Compound & Space group & System & Method & Shear modulus μ [GPa] & Modulus of elasticity [GPa] & expt. \\
\hline
La2In3Ge3 (lanthanum indium germanide) & Pmmm, orthorhombic & - & DFT (r2SCAN) & 31 & 80 & - \\
Ni3B (nickel boride) & Pnma, orthorhombic & - & DFT (r2SCAN) & 90 & 240 & - \\
BaAs8 (barium arsenide) & P-1, triclinic & - & DFT (r2SCAN) & 18 & 46 & - \\
NiAs-type IrSn & - & - & DFT (r2SCAN) & 63 & 168 & - \\
intermetallic Y3Rh & Pnma, orthorhombic & spin polarization neglected & DFT (r2SCAN) & 13.2 & 36.8 & - \\
BiInTe (bismuth indium telluride) & Pnma, orthorhombic & - & DFT (r2SCAN) & 13 & 32 & - \\
intermetallic Ti3Al2 & R-3m, rhombohedral & - & DFT (r2SCAN) & 61 & 155 & - \\
CaCu6Ge2 (calcium copper germanide) & P4/mmm, tetragonal & - & DFT (PBEsol) & 44 & 116 & - \\
Sm3Ge2Si2 & Immm, orthorhombic & - & DFT (r2SCAN) & 56 & 139 & - \\
InAsO3 & Pnma, orthorhombic & - & r2SCAN+rVV10 & 63 & 162 & - \\
K2WO4 (potassium tungsten oxide) & C2/m, monoclinic & - & r2SCAN+U & 10 & 26 & - \\
intermetallic TiV6Mo5 & P3m1, trigonal & - & DFT (r2SCAN) & 67 & 181 & - \\
spinel MgIn2O4 & - & - & DFT (r2SCAN) & 65 & 170 & - \\
Ba2ZrS4 (barium zirconium sulfide) & P42/ncm, tetragonal & - & r2SCAN+rVV10 & 17 & 48 & - \\
intermetallic BaIr2Ga2 & P4/nmm, tetragonal & - & DFT (r2SCAN) & 37 & 99 & - \\
intermetallic CaCuAl4 & Cmcm, orthorhombic & - & r2SCAN+rVV10 & 58 & 139 & - \\
Mg2PtO4 (magnesium platinum oxide) & Imma, orthorhombic & - & DFT (r2SCAN) & 63 & 166 & - \\
SrYCuS3 (strontium yttrium copper sulfide) & Pnma, orthorhombic & - & r2SCAN+rVV10 & 35 & 89 & - \\
HgPo & Fm-3m, cubic & - & DFT (r2SCAN) & 15 & 41 & - \\
rhombohedral MoB2 & - & - & DFT (r2SCAN) & 237 & 567 & MoB2 (phase not stated): Young's modulus = 569 GPa \\
Gd2Ni2Cl (gadolinium nickel chloride) & P63/mmc, hexagonal & - & r2SCAN+rVV10 & 19 & 53 & - \\
Ag2HgSe2 (silver mercury selenide) & C2/m, monoclinic & - & r2SCAN+rVV10 & 11 & 30 & - \\
Rb2AuI4 & Pbam & - & DFT (r2SCAN) & 4 & 9 & - \\
MgGa2SiN4 & Pmn21, orthorhombic & - & r2SCAN+rVV10 & 112 & 282 & - \\